Calculated properties

r²SCAN+rVV10 run on Mo(CO)6 adsorbed on α-cristobalite SiO2(101) with 4.9 F per nm², coverage 0.61 per nm², intact finished: d_min(O_ads···Si_surf), nonbonded = 3.40 Å